Computed values

GaZn2Ag4Mg (space group P4/mmm, tetragonal) / r²SCAN+SOC / density of states within about 0.2 eV of the Fermi level 0.231 states/eV per atom